Compound & Space group & System & Functional & Result \\
\hline
Ti5Ru3 & P4/mmm & +1.6% biaxial strain in the (100) plane & DFT-r2SCAN & average DOS within approximately ±0.2 eV of the Fermi level 0.707 states/eV per atom; energy difference ΔE with respect to the unstrained lattice 9.504 meV per atom; average in-plane normal stress (+ tensile, − compressive) 6.140 GPa \\
FeCo2Ga & Fm-3m & at 6 GPa & PBEsol+DMFT & largest long-lived d-shell local moment in the paramagnetic state 2.568 Bohr magnetons; largest instantaneous d-electron local moment 2.776 Bohr magnetons \\